First-principles data

formula & method & remark & segregation energy relative to the most stable site in bulk Cu (negative = favourable) [eV] \\
\hline
C diffusion along the Σ11 (113)[1-10] symmetric tilt grain boundary in fcc Cu & RPBE & the same calculation in r2SCAN missed its lab check & -0.54 \\